Calculated properties

O vacancy with added H near the interface of amorphous Al2O3 on β-Ga2O3(-201), 1.1 Å into the β-Ga2O3 from interface 1; TASK (remark: one site in one model; shallow levels aren't counted; the passivant doesn't stay bonded at the defect; its depth differs with its charge); stable charge with the Fermi level at the VBM of β-Ga2O3: 3 e; stable charge with the Fermi level at the CBM of β-Ga2O3: 1 e